- Al3As2Sb [No. 119], uniaxially strained by +1.5% along [001]: PBE hole effective mass (harmonic mean over directions) 0.193 m_0, strain energy 1.131 meV per atom, tension-positive uniaxial stress 0.987 GPa
- cubic KNbO3, +2.25% biaxial strain in (001), no Poisson relaxation: LAK strain energy 17.23 meV per atom, average in-plane normal stress (+ tensile, − compressive) 9.379 GPa
- Sn3Ge3Si4 [Imm2], -0.75% biaxial strain in the (001) plane: PBEsol DOS within ~0.2 eV of EF 0.073 states/eV per atom, strain energy 1.068 meV per atom, average in-plane normal stress (+ tensile, − compressive) -0.836 GPa
- Pb2HfGeN4 [No. 8], uniaxially strained by +3% along [100]: PBE me* 0.53 m_0